DFT results

| crystal | space group | case | functional | remark | result |
|---|---|---|---|---|---|
| NbPt2Al5 | Fmmm | - | MS0 | - | mean atomic volume 15.2 Å³ per atom |
| Ca2CuFeO3Se | P4/nmm | (100) surface, 9.5 Å film | HSE03 | - | highest spin moment of any atom 4.041 μ_B |
| Al2Ga3N2P3 | Cm | neutral vacancy on the Ga sublattice (site 1 of 3), supercell size: 30 atoms | mTASK | - | total magnetic moment per cell 1 μ_B; highest spin moment of any atom 0.356 μ_B |
| Ir2Sc3Mg | P4/mmm | (110) surface plane, 8.8-Å-thick slab | rev-vdW-DF2 | - | vacuum work function 3.86 eV |
| PbAl11Ru2 | P1 | middle one of the dopant pairs | HSE06 hybrid DFT | doubtful: the average over energy may be far from the value at the Fermi level itself, and can even change the other way | DOS within ~0.4 eV of EF 0.230 states/eV per atom |
| VZr3Te8 | R-3m | Bi-on-Te substitution (next to 1 V and 2 Zr), substitution level 1/16 | rMS-RPBEl | doubtful: it includes the strain energy of another functional's geometry | energy of substitution 1.41 eV |
| IrSr3O6 | P2_1/c | Y-on-Sr substitution (8-fold site), substitution level 1/12 | MS1 | not the ground state | total magnetic moment per cell 11 μ_B; highest spin moment of any atom 1.537 μ_B |
| Sn2BaTe3 | P-1 | - | PET-OMAD-S (machine-learned potential) | without LO-TO splitting | ω_max(Γ) 150 cm⁻¹ |
| CrTaHfN3 | C2/m | - | HISS | - | net magnetic moment μ 0.49 Bohr magnetons per atom |
| In2Y6N | Fm-3m | (111) surface plane, 16.6-Å-thick slab | r2SCAN meta-GGA | - | surface energy 1.05 J/m2 |
| Si3Ge2Sn | I-4m2 | (100) surface, 4.0 Å film, hydrogen-capped | r2SCAN meta-GGA | - | surface energy γ relative to the bulk crystal and gas-phase H2 0.231 J/m2 |
| Ga2AlPAs2 | C2 | - | HSE06 hybrid DFT | - | calculated max. energy gap near EF 2.093 eV; calculated energy gap between occupied and unoccupied states 2.093 eV |